Computed values

[PBEsol] a-Ir65B35, generated by melt quenching (remark: a learned potential made the glass): smallest distance between two boron atoms = 1.78 Å, B–Ir distance of closest approach = 2.01 Å, smallest distance between two iridium atoms = 2.52 Å
[PBEsol] MoSi2 (I4/mmm), randomly placed B atoms on Si sites, 12.2 per 100 lattice sites, or 18% of the Si sites: closest B···B contact = 1.78 Å, closest B···Mo contact = 2.17 Å, closest B···Si contact = 2.10 Å, closest Mo···Mo contact = 2.91 Å, closest Mo···Si contact = 2.44 Å, closest Si···Si contact = 2.48 Å